Computed values

MN12-SX run on cubic Laves phase TaCr2, -1% [111] uniaxial strain finished: average DOS within approximately ±0.2 eV of the Fermi level = 0.483 states/eV per atom
WC run on PbGe3Si [Imm2], +3% [010] uniaxial strain finished: average DOS within approximately ±0.2 eV of the Fermi level = 0.114 states/eV per atom
rVV10 run on PdNb2S4Se2 [C2/m], -0.5% [010] uniaxial strain finished: average DOS within approximately ±0.2 eV of the Fermi level = 0.174 states/eV per atom, strain energy = 0.236 meV atom⁻¹, σ (uniaxial, tension positive) = -0.758 GPa
vdW-DF3-opt2 run on CaRhNiSi2 [I-4m2] finished: average DOS within approximately ±0.2 eV of the Fermi level = 0.574 states/eV per atom
TM run on Bi2O2Te [I4/mmm], uniaxially strained by +3% along [001], zero transverse strain finished: average DOS within approximately ±0.2 eV of the Fermi level = 0.059 states/eV per atom, strain energy = 4.893 meV atom⁻¹, σ (uniaxial, tension positive) = 2.893 GPa
WC run on SrTiPt [P4/nmm], using the SrHfPt cell parameters finished: average DOS within approximately ±0.2 eV of the Fermi level = 1.074 states/eV per atom
r2SCAN run on Ru2PtAl3 [Cmmm], at 3 GPa finished: average DOS within approximately ±0.2 eV of the Fermi level = 0.215 states/eV per atom
r2SCAN run on Sn3Ge3C4 [R3m] finished: average DOS within approximately ±0.2 eV of the Fermi level = 0.234 states/eV per atom